* α-cristobalite SiO2(101) surface with 4.9 single silanol groups per nm², band of the O-H stretch of OH bonded to Si (one mode per cell) at the reacting site after the step O-Ru(C5H5)* + H2O → O-Ru(OH)* + CpH (earlier: RuCp2 binds at O-H and loses Cp as CpH), 1.6 nm² per periodic cell: rev-vdW-DF2 (remark: the product may have lower forms) mean bond length ⟨r⟩ of the stretching bonds 0.973 Å
* hydroxyl-terminated monoclinic HfO2(-111) with 2.3 terminal and 2.3 bridged OH per nm², band of the antisymmetric Hf-O stretch of O bonded to two Hf (mixed with the antisymmetric Hf-O stretch of O bonded to three Hf; one mode per cell) at the reacting site after the step O-H* + O-Hf(OH)3* → (O)2Hf(OH)2* + H2O (earlier: HfCl4 binds at O-H and loses Cl as HCl, then H2O replaces the grafted group's Cl with OH, releasing HCl (three times)), 1.3 nm² per periodic cell: DFT (PBEsol) (remark: the product may have lower forms) mean bond length ⟨r⟩ of the stretching bonds 1.918 Å
* α-Al2O3(0001) (hydroxylated, bridging OH: 15.3 nm⁻²), band of the symmetric C-H stretch of CH2 bonded to two C (one mode per cell) at the reacting site after the step O-H* + Ru(EtCp)2 → O-Ru(EtCp)* + EtCpH, 1.4 nm² per periodic cell: rev-vdW-DF2 (remark: the product may have lower forms) mean bond length ⟨r⟩ of the stretching bonds 1.108 Å
* β-Si3N4(0001) covered with NH2 (6.0 nm⁻²) and NH (6.0 nm⁻²), band of the symmetric Si-N stretch of NH bonded to two Si (mixed with the rock of SiH3 bonded to N; skeletal bend at SiH3 bonded to N; one mode per cell) at the reacting site after the step N-H* + SiH3(NiPr2) → N-SiH3* + HNiPr2, 1.5 nm² per periodic cell: DFT (PBEsol) (remark: the product may have lower forms) mean bond length ⟨r⟩ of the stretching bonds 1.724 Å
* hydroxylated m-ZrO2(-111) with 4.5 bridging OH/nm², band of the Zr-O stretch of OH bonded to Hf and Zr (one mode per cell) at the reacting site after the step O-HfCl3* + H2O → O-HfCl2(OH)* + HCl (earlier: HfCl4 binds at O-H and loses Cl as HCl), 1.3 nm² per periodic cell: rev-vdW-DF2 (remark: the product may have lower forms) mean bond length ⟨r⟩ of the stretching bonds 2.194 Å
* adsorbate-free amorphous InGaZnO4, band of the antisymmetric C-H stretch of CH3 bonded to two Zn (the higher in wavenumber of 2 such; one mode per cell) at the reacting site after the step AlMe2* → AlMe* + Me* (earlier: AlMe3 monomer dissociates at its bond to Me), 1.2 nm² per periodic cell: rev-vdW-DF2 (remark: one small patch, and a learned potential made the glass; the product may have lower forms) mean bond length ⟨r⟩ of the stretching bonds 1.101 Å
* uncovered (111) face of rhodium, band of the symmetric C-H stretch of CH3 bonded to C (the lower in wavenumber of 2 such; one mode per cell) at the reacting site after the step ZnEt2 → ZnEt* + Et*, 1.0 nm² per periodic cell: rev-vdW-DF2 (remark: the product may have lower forms) mean bond length ⟨r⟩ of the stretching bonds 1.109 Å
* otherwise clean Si(111)-2×2 with adatoms, band of the Ge-H stretch of GeH bonded to three Si (one mode per cell) at the reacting site before the step Cl* + H* → HCl(g) (at an adatom and the nearest rest atom (Si-Cl and Ge-H)), 1.5 nm² per periodic cell: r2SCAN+rVV10 mean bond length ⟨r⟩ of the stretching bonds 1.539 Å, bond-projected interatomic force constant in Cartesian coordinates 15.0 eV/Å²
* uncovered (110) face of molybdenum, band of the C-C stretch of CH bonded to two C, Mo and Pt (mixed with the bend of CH bonded to two C and three Mo; the higher in wavenumber of 2 such; one mode per cell) at the reacting site after the step Pt(MeCp)Me3 → Pt(MeCp)Me2* + Me*, 1.1 nm² per periodic cell: rev-vdW-DF2 (remark: other bonds also changed, which the equation doesn't show; the product may have lower forms) mean bond length ⟨r⟩ of the stretching bonds 1.538 Å
* InP(110), clean surface, band of the symmetric Si-C stretch of CH3 bonded to Si (one mode per cell) at the reacting site after the step SiMe3(NMe2) → SiMe3* + NMe2*, 1.5 nm² per periodic cell: DFT (PBEsol) (remark: the product may have lower forms) mean bond length ⟨r⟩ of the stretching bonds 1.873 Å
* hydroxylated MgO(111), with 13.1 bridging OH per nm², band of the O-H stretch of hydrogen-bonded OH bonded to three Mg (the higher in wavenumber of 2 such; one mode per cell) at the reacting site after the step O-H* + Hf(NMe2)4 → O-Hf(NMe2)3* + HNMe2, 0.9 nm² per periodic cell: DFT (PBEsol) (remark: the product may have lower forms) mean bond length ⟨r⟩ of the stretching bonds 0.984 Å
* bare W(110), band of the W-O stretch of O bonded to Mo and three W (mixed with the Mo-O stretch of O bonded to Mo and three W; the highest in wavenumber of 3 such; one mode per cell) at the reacting site after the step MoO2Cl* → MoO2* + Cl* (earlier: MoO2Cl2 dissociates at its bond to Cl), 1.1 nm² cell: DFT (PBEsol) (remark: other bonds also changed, which the equation doesn't show; the product may have lower forms) mean bond length ⟨r⟩ of the stretching bonds 2.112 Å
* bare Ir(111), band of the antisymmetric Si-F stretch of F bonded to Si (the lower in wavenumber of 2 such; one mode per cell) at the reacting site before the step F* + SiF3* → SiF4 (earlier: SiF4 dissociates at its bond to F), 1.0 nm² cell: r2SCAN+rVV10 mean bond length ⟨r⟩ of the stretching bonds 1.592 Å, bond-projected interatomic force constant in Cartesian coordinates 29.0 eV/Å²
* uncovered (110) face of copper, band of the antisymmetric N-C stretch of CH3 bonded to N (mixed with the rock of CH3 bonded to N; one mode per cell) at the reacting site after the step SiMe3(NMe2) → SiMe3* + NMe2*, 1.1 nm² per periodic cell: DFT (PBEsol) (remark: the product may have lower forms) mean bond length ⟨r⟩ of the stretching bonds 1.457 Å
* H/Ge(100)-(2×1) at 1 ML coverage (one H on each dimerized Ge), band of the Ge-N stretch of N bonded to two C and Ge (mixed with the skeletal bend at N bonded to two C and Ge; the higher in wavenumber of 2 such; one mode per cell) at the reacting site after the step Ge-H* + Hf(NEtMe)4 → Ge-NEtMe* + HfH(NEtMe)3, 1.3 nm² per periodic cell: rev-vdW-DF2 (remark: the product may have lower forms) mean bond length ⟨r⟩ of the stretching bonds 1.871 Å
* clean (110) facet of rutile SnO2, band of the Mo-O stretch of O bonded to Mo (one mode per cell) at the reacting site after the step MoO2Cl2 → MoO2Cl* + Cl*, 1.3 nm² per periodic cell: DFT (PBEsol) (remark: the product may have lower forms) mean bond length ⟨r⟩ of the stretching bonds 1.670 Å
* TiN(111), with a full layer of O in the places of the next N, and H on one O in three, band of the antisymmetric Ti-O stretch of O bonded to Si and three Ti (2 modes per cell) at the reacting site after the step O-H* + SiMe3(NMe2) → O-SiMe3* + HNMe2, 0.9 nm² cell: r2SCAN+rVV10 (remark: an idealized termination; the product may have lower forms) mean bond length ⟨r⟩ of the stretching bonds 2.167 Å, bond-projected interatomic force constant in Cartesian coordinates 1.5 eV/Å²
* uncovered (0001) face of ruthenium, band of the Mo-Cl stretch of Cl bonded to Mo and Ru (one mode per cell) at the reacting site before the step MoCl3* → MoCl2* + Cl* (earlier: MoCl5 dissociates at its bond to Cl, then the fragment gives Cl to the face), 1.0 nm² per periodic cell: rev-vdW-DF2 (remark: other bonds also changed, which the equation doesn't show) mean bond length ⟨r⟩ of the stretching bonds 2.351 Å